{"formula": "Ru₃Pt", "sg": "P6̄m2", "case": "-1.5% (0001) biaxial strain", "xc": "PET-MAD-S 1.6 (machine-learned potential)", "cell volume per atom [Å3/atom]": 13.7}
{"formula": "MnFePt₂", "sg": "P4/mmm", "case": "lattice parameters set to MnFeNi₂ values", "xc": "SCAN", "net magnetic moment μ [Bohr magnetons per atom]": 1.84}